First-principles data

Q: What does PBEsol+DMFT give for rhombohedral Cr1 Fe1 Ge1 Ru1 (R3m, no. 160)?
A: The long-time d-shell moment in the paramagnet (maximum over sites) is 2.285 μB and the max. d-shell μ$_{inst}$ is 2.784 μB.

Task: estimate the PBEsol+DMFT result for a (0001) film of CrCo3 (about 8 Å thick, with Ir for the outermost Co).
Answer: long-time d-shell moment in the paramagnet (maximum over sites) 0.529 μB, max. d-shell μ$_{inst}$ 2.115 μB and quasiparticle mass renormalisation 1.423

Task: estimate the PBEsol+DMFT result for monoclinic Cr1 I1 Se1 (P2$_1$/m, no. 11).
Answer: long-time d-shell moment in the paramagnet (maximum over sites) 3.295 μB and max. d-shell μ$_{inst}$ 3.494 μB

Q: What does PBEsol+DMFT give for the point defect W$_\text{Zr}$ in tetragonal Fe2 In1 Zr2 (P4/mbm, no. 127) (1 in 12)?
A: The long-time d-shell moment in the paramagnet (maximum over sites) is 0.930 μB and the max. d-shell μ$_{inst}$ is 1.943 μB.

Task: estimate the PBEsol+DMFT result for hexagonal Co3 Fe1 Sc2 (P6$_3$/mmc, no. 194).
Answer: long-time d-shell moment in the paramagnet (maximum over sites) 0.903 μB, max. d-shell μ$_{inst}$ 1.995 μB and quasiparticle mass renormalisation 1.719

Q: What does PBEsol+DMFT give for tetragonal Cu1 Nb2 Ti1 (110) (P4mm, no. 99) (4.6 Å film)?
A: The long-time d-shell moment in the paramagnet (maximum over sites) is 0.188 μB, the max. d-shell μ$_{inst}$ is 1.787 μB and the quasiparticle mass renormalisation is 1.160.

Task: estimate the PBEsol+DMFT result for the neutral point defect Co$_\text{Ni}$ in trigonal Co2 Ni1 Pt3 (P$\bar{3}$, no. 147) (36-atom cell).
Answer: long-time d-shell moment in the paramagnet (maximum over sites) 1.434 μB and max. d-shell μ$_{inst}$ 1.842 μB

Q: What does PBEsol+DMFT give for Mn substituting for Y in Y2C3N6 (C2/m) (1 in 6)?
A: The long-time d-shell moment in the paramagnet (maximum over sites) is 4.043 μB and the max. d-shell μ$_{inst}$ is 4.133 μB.